* HfO2 (space group Pca21), C on O's site next to N on O's site, charge 0, spin 1/2, on the O site with 4 Hf at a mean 2.18 Å and the O site with 4 Hf at a mean 2.18 Å, about C1 symmetry, nucleus: O with 3 Hf at 2.04 to 2.15 Å, 2.73 Å from the atom with the most spin: HSE06 (remark: the electron may be partly the host's own) Np↑ − Np↓ in the atom's PAW sphere 0.019 electrons